First-principles data

With r2SCAN meta-GGA, we obtain for an O atom (bonded to 2 Ga and 1 Zn; 2.57 Å from the defect) at an O vacancy holding one H (charge -1; as H on metal; the missing O was bonded to 1 Ga and 2 Zn; nearest metals Ga at 1.8 Å, Zn at 2.1 Å, Zn at 2.6 Å, In at 2.9 Å and Ga at 3.1 Å) in a-InGaZnO4 (low density, 5.53 g/cc) (remark: not checked against measurements; a learned potential made the glass; the structure isn't a minimum in HSE06; it may ionize in a larger cell; metals trap two of the electrons, and in HSE06 such forms are almost never as stable as charge +1; includes a lasting rearrangement of the glass; without the cell's charged background, about 0.2 eV higher per unit of positive charge; with the core hole its sign may differ) an initial-state O 1s binding-energy shift (relative to its element's mean in the defect-free film) of -0.21 eV and an initial-state O 1s binding-energy shift (relative to the same atom without the defect) of -0.20 eV.